optB86b-vdW run on BiSbSe2Te, ultrathin sheet, -1% equibiaxial in-plane strain finished: theoretical bandgap = 0.9 eV